SnCdSSe in Pm, on the lattice of SnGeSSe | rev-vdW-DF2 | electronic density of states near the Fermi level (within about 0.2 eV): 0.070 states/eV per atom
MnCoAl$_2$ in P4/mmm, on the lattice of MnCoZn2 | r2SCAN | magnetic moment: 1.0 μB/atom
BeAl$_2$SiN$_4$ in I-42m | PBEsol (remark: doubtful) | hole effective mass (harmonic mean over directions): 0.714 m0
MoPO₅ in C2/c, 2 GPa | N12 | max. atomic spin moment m$_s$: 0.841 μ_B
BaMgAu in P-62m, -1.5% uniaxial strain along [11-20] | TM (remark: doubtful: the cells may differ in a second way, such as a distortion that only some of them made, so their differences needn't come from the stated change) | electronic density of states near the Fermi level (within about 0.2 eV): 0.744 states/eV per atom
Na2ScTiO4 in P2/m | r2SCAN | atomic volume: 11 Å^3/atom
CoAl$_2$ in Fm-3m | LDA | bulk modulus B: 132 GPa
SrNbSb$_2$ in R-3m | HSE06 | computed bandgap energy: 0.0 eV